DFT (r2SCAN) run on As₂CdIn₂P₂Si (Fmm2, no. 42) finished: heat of formation = -0.31 eV per atom
r2SCAN+rVV10+SOC run on Zr2B (R-3m) finished: heat of formation = -0.52 eV per atom
PET-OMAD-S (machine-learned potential) run on Mg-Y-Pt compound MgYPt₂ (Fm3̄m, no. 225) finished: heat of formation = -0.98 eV per atom
DFT (PBEsol) run on iridium ruthenium silicide IrRuSi₂ (Pmn2₁, no. 31) finished: heat of formation = -0.71 eV per atom